First-principles data

r2SCAN+rVV10 predicts that InGa3Te4 (indium gallium telluride) (P63mc) has an energy of formation of -0.41 eV per atom.

r²SCAN gives C14 Laves phase DyMg2 an energy of formation of -0.10 eV per atom.

G0W0@r2SCAN gives Hf2Te3 (hafnium telluride) (R-3) a narrowing of the bands at the Fermi level by G0W0 from r2SCAN of 2 %, an occupied bandwidth by G0W0 from r2SCAN of 6.85 eV and a quasiparticle weight Z at the Fermi level by G0W0 from r2SCAN of 0.68.

r2SCAN+rVV10 gives Nd4AsTe3 (Cmmm) a ratio of the second-greatest to the greatest of the three principal plasma energies of 0.94, a share of sunlight that a flat surface absorbs of 56 %, a plasmonic quality −ε1/ε2 at 800 nm of 0.68, a reflectance at 800 nm of 52 % and a contrast of the reflectance between polarisations at 800 nm of 21 points.

r²SCAN predicts that the (111) surface of MnNiAs (Pnma) has a work function of 4.49 eV.

AMSET (on r2SCAN's bands) gives α-Hf2O(PO4)2 (C2/m) (wavelength: 248, thickness: 2000, diameter: 80, bias: 5, gap: HSE06, bands: semilocal, hole mobility: 1) (remark: with an input set by hand) a mobility of electrons in the photodiode of 6.5 cm²/(V s).

Experiment gives Ca3Ti2O7 (Cmc21) a density of 3.75 g/cm³ (annealed at 1200 C). r2SCAN+rVV10 predicts that layered perovskite Ca3Ti2O7 has a density of 3.84 g/cm³, an energy above competing phases of 12 meV/atom and a cohesive energy of 6.50 eV/atom.

r²SCAN gives the (013) surface of Ti3Mn (Immm) (no spin) a surface energy of 2.31 J/m².